- Sc2TeSe (P-6m2), +4.5% uniaxial strain along [0001]: SG4 volume 22.1 Å³ per atom
- Mg2Ir2Al (Immm): WC (remark: doubtful: it includes the strain energy of another functional's geometry) formation energy -0.47 eV per atom
- Th₂N₂Se (P3̄m1): HISS+SOC calculated smallest direct gap 2.876 eV
- lanthanum zirconium cobalt germanide (LaZrCo₂Ge₂) (P3̄m1): r2SCAN calculated band gap 0.00 eV
- CaAl₂SiSn (P3m1): LDA volume 22.4 Å³ per atom
- lanthanum zirconium nitride (LaZr₂N₃) (I4/mmm): r2SCAN formation energy -1.61 eV per atom
- CGe (I2₁2₁2₁): HSE06 volume 12.0 Å³ per atom
- potassium zinc antimonide (K₄ZnSb₂) (R3̄m), (101̄0) biaxial strain, ε = -1%: r2SCAN lowest optical phonon at the zone centre (negative if imaginary) 24.47 cm⁻¹, mean electronic relative permittivity 4.688, long-wavelength refractive index (mean over directions) 2.165
- intermetallic Ru₃Al₅ (Pmm2): PBEsol calculated band gap 0.00 eV
- MgB2GeN4 (I-42m), -1.2% uniaxial strain along [100]: HSE06 calculated band gap 4.38 eV
- ordered AlP₀.₅As₀.₅ (P4̄m2), P = 4 GPa: MS1 volume 21.0 Å³ per atom
- La₄S₄TeSe (C2/m): PET-OMAD-S (machine-learned potential) formation energy -1.89 eV per atom
- strontium hafnium oxide (Sr₂HfO₄) (Pbam): r2SCAN+rVV10 volume 14.7 Å³ per atom
- intermetallic TiRh₅ (Cmmm), P = 15 GPa: HSE06 density of states within about 0.2 eV of the Fermi level 0.632 states/eV per atom
- intermetallic MgWRh₂ (P4/mmm): HSE06 density of states within about 0.2 eV of the Fermi level 0.487 states/eV per atom, mean Fermi velocity 6.459 10⁵ m/s
- CsZnSbBr₄Cl₂ (C2): PET-OMat-S (machine-learned potential) formation energy -1.21 eV per atom
- zinc-blende magnesium sulfide: PET-OMat-S (machine-learned potential) highest zone-centre vibration of the computed cell 330.4 cm⁻¹
- intermetallic Ta₂CuAl₅ (P4/mmm): PBEsol volume 15.4 Å³ per atom
- InGaAl₂N₃As (Cm): PBEsol (remark: doubtful) static dielectric constant 13.8
- NiAg4 (I4/m): PBEsol elastic Debye temperature 253.8 K
- intermetallic Pd₉AlIn₂ (Immm), (001) biaxial strain, ε = +0.8%: r2SCAN (remark: without LO-TO splitting) highest zone-center phonon 245 cm⁻¹
- wolframite-type magnesium molybdate (P2/c), (001) biaxial strain, ε = -2.4%: r2SCAN energy relative to the unstrained cell 10.50 meV/atom, mean in-plane stress, positive in tension -6.708 GPa
- HfPt₃S₆Se₂ (P3m1): r2SCAN+D3(BJ) density 7.603 g/cm³, mean distance to the nearest neighbour 2.450 Å, lattice constant a 3.607 Å, lattice constant c 21.59 Å, mean distance from the Hf site to its 6 nearest neighbours 2.535 Å
- potassium silver chloride (K₃AgCl₄) (Cmmm), in the unit cell of K₃NaCl₄: WC calculated smallest direct gap 2.958 eV
- magnesium niobium oxide (Mg₃Nb₂O₈) (C2/m): MACE-MPA-0 (machine-learned potential) volume 12.4 Å³ per atom
- rutile tin dioxide, uniaxial strain ∥ [100]: -1.2%: r2SCAN lattice constant c 3.206 Å, density 6.924 g/cm³, mean distance to the nearest neighbour 2.055 Å, shortest distance from Sn to its first shell of neighbours 2.055 Å, longest distance from Sn to its first shell of neighbours 2.066 Å, mean transverse strain 0.445 %; vs expt.: unstrained SnO2 (rutile, P42/mnm): a = 4.738, c = 3.188 Å (299 K, X-ray diffraction); unstrained SnO2 (tetragonal, P42/mnm): density = 6950 kg/m³ (293 K)
- Sn7GeAs8Se8 (P2), at 3 GPa: r2SCAN+D3(BJ) lattice constant a 5.315 Å, lattice constant b 11.11 Å, lattice constant c 10.61 Å, density 5.657 g/cm³, mean distance to the nearest neighbour 2.476 Å, shortest distance from As to its first shell of neighbours 2.438 Å
- VAl (Pmma): PBEsol+DMFT largest lasting moment of a d shell in the paramagnet 0.358 μB, largest instantaneous moment of a d shell 1.901 μB, mass enhancement of the quasiparticles 1.422
- copper mercury lead selenide (Cu₂HgPbSe₄) (I4̄2m): PET-OMat-S (machine-learned potential) bulk modulus 50 GPa
- beryllium selenide (P3̄m1): rev-vdW-DF2 formation energy -0.73 eV per atom
- ordered Hf₀.₂Zr₀.₈S₂ (C2/m): GW (G₀W₀@r2SCAN) calculated band gap 1.89 eV
- Al₆PAs₂Sb₃ (P3m1): r2SCAN formation energy -0.39 eV per atom